DFT results

1. SrAu2Ga [R-3m]: HISS transverse sound velocity vt of the polycrystalline aggregate 1.624 km s⁻¹, Debye temperature derived from elastic moduli 187.3 K